Computed values

At the LAK on r2SCAN geometries level, an O atom (bonded to 2 Ga and 1 Zn; 3.51 Å from the defect) at interstitial H (charge -1; as H on metal; nearest metals Ga at 1.5 Å, Zn at 2.1 Å, Ga at 2.7 Å, Zn at 2.9 Å and Ga at 3.1 Å) in gallium zinc oxide (amorphous, 1 Ga per 1 Zn) (remark: such values missed their lab check; a learned potential made the glass; usually not the lowest form at this charge; includes a lasting rearrangement of the glass) shows a ¹⁷O quadrupole coupling C_Q (eQV_zz/h) of -3.37 MHz.
At the LAK on r2SCAN geometries level, an O atom (of a hydroxyl; neighbours In at 2.11 Å (which has 5 O), In at 2.28 Å (6 O); H at 0.994 Å; 0.99 Å from the defect) at interstitial H (charge +1; as a hydroxyl; nearest metals Zn at 2.5 Å, In at 2.6 Å, In at 2.6 Å, Zn at 2.7 Å and In at 2.8 Å) in indium zinc oxide (amorphous, 2 In per 1 Zn) (remark: such values missed their lab check; a learned potential made the glass; the sign means little, as η is near 1) shows a ¹⁷O quadrupole coupling C_Q (eQV_zz/h) of -4.58 MHz and an asymmetry ηQ of the quadrupole coupling tensor of 0.89.
At the LAK on r2SCAN geometries level, an O atom (bonded to 3 Ga; 2.24 Å from the defect) at interstitial H (charge -1; as a hydroxyl; nearest metals Ga at 2.3 Å, Ga at 2.6 Å, In at 2.6 Å, In at 2.9 Å and Ga at 3.1 Å) in indium gallium oxide (amorphous, 1 In per 1 Ga) (remark: such values missed their lab check; a learned potential made the glass; metals trap two of the electrons, and in HSE06 such forms are almost never as stable as charge +1; includes a lasting rearrangement of the glass) shows a ¹⁷O quadrupole coupling C_Q (eQV_zz/h) of 5.97 MHz.
According to r2SCAN, an O atom (bonded to 2 Ga and 1 Zn; 3.62 Å from the defect) at an O vacancy (charge 0; the missing O was bonded to 1 Ga and 3 Zn; nearest metals Ga at 1.4 Å, Zn at 2.0 Å, Zn at 2.4 Å, Zn at 2.5 Å and Ga at 3.4 Å) in gallium zinc oxide (amorphous, 1 Ga per 2 Zn) (remark: such values missed their lab check; a learned potential made the glass; includes a lasting rearrangement of the glass) has a ¹⁷O quadrupole coupling C_Q (eQV_zz/h) of 5.05 MHz and an asymmetry ηQ of the quadrupole coupling tensor of 0.70.
At the r2SCAN level, an O atom (bonded to 4 In; 3.15 Å from the defect) at an O vacancy (charge +2; the missing O was bonded to 3 In; nearest metals In at 2.4 Å, In at 2.6 Å, In at 2.8 Å, In at 2.8 Å and Ga at 2.9 Å) in indium gallium oxide (amorphous, 3 In per 1 Ga) (remark: such values missed their lab check; a learned potential made the glass) shows a ¹⁷O quadrupole coupling C_Q (eQV_zz/h) of 4.05 MHz and an asymmetry ηQ of the quadrupole coupling tensor of 0.35.
According to r2SCAN, an O atom (bonded to 3 In and 1 Zn; 3.65 Å from the defect) at an O vacancy (charge +2; the missing O was bonded to 2 In and 1 Zn; nearest metals Zn at 1.9 Å, In at 2.2 Å, In at 2.3 Å, In at 3.2 Å and In at 3.5 Å) in amorphous In-Ga-Zn oxide (In:Ga:Zn = 10:1:1) (remark: such values missed their lab check; a learned potential made the glass; the sign means little, as η is near 1) has a ¹⁷O quadrupole coupling C_Q (eQV_zz/h) of 1.85 MHz and an asymmetry ηQ of the quadrupole coupling tensor of 0.97.
At the LAK on r2SCAN geometries level, an O atom (bonded to 3 In and 1 Zn at 1.89 to 2.48 Å) in indium zinc oxide (amorphous, 1 In per 1 Zn) (defect-free, quenched sample 7) (remark: such values missed their lab check; a learned potential made the glass) shows a ¹⁷O quadrupole coupling C_Q (eQV_zz/h) of 2.53 MHz.
At the r2SCAN level, an O atom (bonded to 2 In and 1 Zn; 3.68 Å from the defect) at interstitial H (charge +1; as a hydroxyl; nearest metals In at 2.6 Å, In at 2.7 Å, In at 2.7 Å, In at 3.0 Å and In at 3.1 Å) in amorphous oxide with a metal composition of In:Ga:Zn = 4:1:1 (remark: such values missed their lab check; a learned potential made the glass; the sign means little, as η is near 1) shows a ¹⁷O quadrupole coupling C_Q (eQV_zz/h) of 5.01 MHz and an asymmetry ηQ of the quadrupole coupling tensor of 0.95.
According to r2SCAN, an O atom (bonded to 3 Ga; 3.04 Å from the defect) at an O vacancy (charge +2; the missing O was bonded to 3 Ga; nearest metals Ga at 2.1 Å, Ga at 2.2 Å, Ga at 3.0 Å, Ga at 3.1 Å and Ga at 3.3 Å) in non-crystalline Ga2O3 (remark: such values missed their lab check; a learned potential made the glass) has a ¹⁷O quadrupole coupling C_Q (eQV_zz/h) of 3.84 MHz and an asymmetry ηQ of the quadrupole coupling tensor of 0.60.
At the LAK on r2SCAN geometries level, an O atom (neighbours Ga at 1.83 Å (which has 4 O), Ga at 1.86 Å (4 O), In at 2.17 Å (5 O); 2.64 Å from the defect) at an O vacancy (charge 0; the missing O was bonded to 2 In and 2 Ga; nearest metals Ga at 1.5 Å, In at 1.8 Å, In at 2.2 Å, Ga at 2.5 Å and Ga at 3.7 Å) in amorphous In-Ga oxide (In:Ga = 1:2) (remark: such values missed their lab check; a learned potential made the glass) shows a ¹⁷O quadrupole coupling C_Q (eQV_zz/h) of 5.12 MHz and an asymmetry ηQ of the quadrupole coupling tensor of 0.40.
According to r2SCAN, an O atom (bonded to 2 In and 2 Zn; 3.25 Å from the defect) at an O vacancy (charge 0; the missing O was bonded to 2 Ga and 1 Zn; nearest metals Ga at 1.6 Å, Ga at 1.7 Å, Zn at 2.7 Å, Ga at 3.4 Å and Zn at 3.5 Å) in amorphous oxide with a metal composition of In:Ga:Zn = 2:3:1 (remark: such values missed their lab check; a learned potential made the glass) has a ¹⁷O quadrupole coupling C_Q (eQV_zz/h) of -2.54 MHz and an asymmetry ηQ of the quadrupole coupling tensor of 0.86.
At the r2SCAN with semicore states level, an O atom (bonded to 3 Ga and 1 Zn at 1.88 to 2.18 Å) in gallium zinc oxide (amorphous, 2 Ga per 1 Zn) (defect-free, quenched sample 5) (remark: such values missed their lab check; a learned potential made the glass) shows a ¹⁷O quadrupole coupling C_Q (eQV_zz/h) of -2.70 MHz.
At the r2SCAN with semicore states level, an O atom (bonded to 2 In and 1 Ga at 1.84 to 2.15 Å) in amorphous oxide with a metal composition of In:Ga:Zn = 3:2:1 (defect-free, quenched sample 4) (remark: such values missed their lab check; a learned potential made the glass) shows a ¹⁷O quadrupole coupling C_Q (eQV_zz/h) of 5.22 MHz.
At the r2SCAN with semicore states level, an O atom (bonded to 1 In and 2 Ga at 1.85 to 2.27 Å) in amorphous oxide with a metal composition of In:Ga:Zn = 1:4:1 (defect-free, quenched sample 3) (remark: such values missed their lab check; a learned potential made the glass; the sign means little, as η is near 1) shows a ¹⁷O quadrupole coupling C_Q (eQV_zz/h) of -6.22 MHz.
At the r2SCAN level, an O atom (bonded to 3 Ga; 2.87 Å from the defect) at an O vacancy (charge 0; the missing O was bonded to 3 Ga; nearest metals Ga at 1.5 Å, Ga at 1.6 Å, Ga at 2.2 Å, Ga at 3.1 Å and Zn at 3.5 Å) in gallium zinc oxide (amorphous, 5 Ga per 1 Zn) (remark: such values missed their lab check; a learned potential made the glass) shows a ¹⁷O quadrupole coupling C_Q (eQV_zz/h) of 5.38 MHz and an asymmetry ηQ of the quadrupole coupling tensor of 0.40.
According to LAK on r2SCAN geometries, an O atom (bonded to 1 Ga and 3 Zn at 1.81 to 2.13 Å) in amorphous oxide with a metal composition of In:Ga:Zn = 2:1:3 (defect-free, quenched sample 5) (remark: such values missed their lab check; a learned potential made the glass) has a ¹⁷O quadrupole coupling C_Q (eQV_zz/h) of 3.94 MHz.
According to LAK on r2SCAN geometries, an O atom (bonded to 1 In and 2 Ga at 1.83 to 2.43 Å) in indium gallium oxide (amorphous, 1 In per 5 Ga) (defect-free, quenched sample 6) (remark: such values missed their lab check; a learned potential made the glass) has a ¹⁷O quadrupole coupling C_Q (eQV_zz/h) of 4.14 MHz.
At the HSE06 on r2SCAN geometries level, an O atom (bonded to 2 In and 1 Zn; 2.90 Å from the defect) at interstitial H (charge +1; as a hydroxyl; nearest metals Zn at 2.4 Å, In at 2.7 Å, In at 2.7 Å, In at 2.8 Å and Zn at 2.9 Å) in amorphous oxide with a metal composition of In:Ga:Zn = 2:1:2 (remark: such values missed their lab check; a learned potential made the glass) shows a ¹⁷O quadrupole coupling C_Q (eQV_zz/h) of 4.41 MHz.
At the HSE06 on r2SCAN geometries level, an O atom (bonded to 3 In and 1 Ga; 2.45 Å from the defect) at an O vacancy holding one H (charge -1; as H on metal; the missing O was bonded to 2 In and 2 Ga; nearest metals In at 1.9 Å, Ga at 2.1 Å, In at 2.2 Å, Ga at 2.3 Å and Ga at 3.4 Å) in indium gallium oxide (amorphous, 2 In per 1 Ga) (remark: such values missed their lab check; a learned potential made the glass; it may ionize in a larger cell; metals trap two of the electrons, and in HSE06 such forms are almost never as stable as charge +1; includes a lasting rearrangement of the glass) shows a ¹⁷O quadrupole coupling C_Q (eQV_zz/h) of 4.37 MHz.
At the LAK on r2SCAN geometries level, an O atom (bonded to 1 In, 1 Ga and 1 Zn; 2.49 Å from the defect) at an O vacancy with one H 2.1 Å away (charge -1; as H on metal; the missing O was bonded to 2 In and 1 Ga; the metals nearest to the vacant site are Ga at 1.5 Å, In at 1.7 Å, In at 2.3 Å, Ga at 3.8 Å and In at 3.9 Å) in amorphous oxide with a metal composition of In:Ga:Zn = 2:1:1 (remark: such values missed their lab check; a learned potential made the glass; metals trap two of the electrons, and in HSE06 such forms are almost never as stable as charge +1) shows a ¹⁷O quadrupole coupling C_Q (eQV_zz/h) of 5.62 MHz.
According to HSE06 on r2SCAN geometries, an O atom (bonded to 4 In; 3.57 Å from the defect) at an O vacancy with one H 2.2 Å away (charge -1; as H on metal; the missing O was bonded to 4 In; the metals nearest to the vacant site are In at 1.8 Å, In at 2.0 Å, In at 2.4 Å, In at 2.6 Å and In at 3.7 Å) in amorphous oxide with a metal composition of In:Ga:Zn = 3:1:1 (remark: such values missed their lab check; a learned potential made the glass; it may ionize in a larger cell; metals trap two of the electrons, and in HSE06 such forms are almost never as stable as charge +1) has a ¹⁷O quadrupole coupling C_Q (eQV_zz/h) of -2.00 MHz.
According to HSE06 on r2SCAN geometries, an O atom (bonded to 4 In; 3.45 Å from the defect) at an O vacancy with one H 2.4 Å away (charge -1; as H on metal; the missing O was bonded to 2 In, 1 Ga and 1 Zn; the metals nearest to the vacant site are In at 1.5 Å, In at 1.8 Å, Zn at 2.6 Å, Ga at 2.9 Å and Zn at 3.7 Å) in amorphous In-Ga-Zn oxide (In:Ga:Zn = 5:1:3) (remark: such values missed their lab check; a learned potential made the glass; it may ionize in a larger cell; metals trap two of the electrons, and in HSE06 such forms are almost never as stable as charge +1) has a ¹⁷O quadrupole coupling C_Q (eQV_zz/h) of -1.21 MHz.
According to r2SCAN with semicore states, an O atom (bonded to 2 Ga and 1 Zn at 1.83 to 1.93 Å) in amorphous oxide with a metal composition of In:Ga:Zn = 1:2:1 (defect-free, quenched sample 7) (remark: such values missed their lab check; a learned potential made the glass) has a ¹⁷O quadrupole coupling C_Q (eQV_zz/h) of 5.66 MHz.
At the HSE06 on r2SCAN geometries level, an O atom (bonded to 1 In and 3 Zn; 2.73 Å from the defect) (the lower in coupling of 2 such) at interstitial H (charge -1; as H on metal; nearest metals Zn at 1.6 Å, Zn at 1.9 Å, Zn at 2.1 Å, Zn at 3.0 Å and Zn at 3.1 Å) in amorphous In-Zn oxide (In:Zn = 1:5) (remark: such values missed their lab check; a learned potential made the glass; usually not the lowest form at this charge) shows a ¹⁷O quadrupole coupling C_Q (eQV_zz/h) of 2.17 MHz.
According to LAK on r2SCAN geometries, an O atom (bonded to 4 Zn at 1.94 to 2.02 Å) in gallium zinc oxide (amorphous, 1 Ga per 5 Zn) (defect-free, quenched sample 3) (remark: such values missed their lab check; a learned potential made the glass) has a ¹⁷O quadrupole coupling C_Q (eQV_zz/h) of -1.24 MHz.
According to LAK on r2SCAN geometries, an O atom (bonded to 1 In and 3 Zn; 3.89 Å from the defect) at interstitial H (charge +1; as a hydroxyl; nearest metals Zn at 2.2 Å, Zn at 2.3 Å, Zn at 2.5 Å, Zn at 2.7 Å and Zn at 2.7 Å) in indium zinc oxide (amorphous, 1 In per 3 Zn) (remark: such values missed their lab check; a learned potential made the glass) has a ¹⁷O quadrupole coupling C_Q (eQV_zz/h) of -2.10 MHz.
According to r2SCAN, an O atom (neighbours Zn at 1.94 Å (which has 4 O), In at 2.14 Å (5 O), In at 2.19 Å (6 O), Zn at 2.50 Å (4 O); 2.73 Å from the defect) at interstitial H (charge -1; as H on metal; nearest metals Zn at 1.6 Å, Zn at 1.7 Å, Zn at 3.2 Å, Zn at 3.2 Å and Zn at 3.2 Å) in indium zinc oxide (amorphous, 1 In per 2 Zn) (remark: such values missed their lab check; a learned potential made the glass; usually not the lowest form at this charge) has a ¹⁷O quadrupole coupling C_Q (eQV_zz/h) of -2.30 MHz and an asymmetry ηQ of the quadrupole coupling tensor of 0.70.